Computed values

ordered Sn0.5Ge0.5Se (space group P21/m, #11), ultrathin sheet, 1 layer
functional: DFT-LDA
IP: 5.2 eV

In4O3Te3(010) slab (space group Cm, #8), 8.3 Å film
functional: r2SCAN meta-GGA
IP: 5.7 eV

4H-cadmium(II) iodide, ultrathin sheet, 1 layer
functional: DFT-LDA
IP: 6.4 eV

wurtzite gallium(III) phosphide(10-10) slab (space group P63mc, #186), 10.1 Å film
functional: WC
IP: 5.3 eV
lab value: GaP (F-43m): ionisation energy = 6 eV (approximate)

LiMgN (lithium magnesium nitride), (101) thin film, about 12 Å thick, with Cu for the outermost Li
functional: GGA-PBEsol
IP: 3.5 eV

ordered Ge0.5Si0.5O2(001) slab (space group P2/c, #13), 4.7 Å film
functional: vdW-DF-C09
IP: 7.8 eV

Ge2Sc2S5 (space group P-3m1, #164), ultrathin sheet, 2 layers
functional: HSE06 hybrid DFT
IP: 6.2 eV

ZnO (zinc(II) oxide) (space group F-43m, #216), (110) facet, 11.3 Å film
functional: HSE06@PBE
IP: 7.4 eV
lab value: ZnO (P63mc): ionisation energy = 8 eV (approximate)

NiWO4 (space group P2/c), (001) surface, 9.8 Å film
functional: HSE06 hybrid DFT
IP: 7.9 eV

BiSbTe3 (space group P2/m, #10), ultrathin sheet, 2 layers
functional: PBE+D3(BJ)
IP: 4.8 eV

ordered MoSe1.5Te0.5 (space group Cm, #8), ultrathin sheet, 1 layer
functional: PBE+D3(BJ)
remark: doubtful
IP: 4.9 eV

GaAl2Sb2As(100) slab (space group Imm2, #44), 8.6 Å film
functional: PBE+D3
IP: 4.8 eV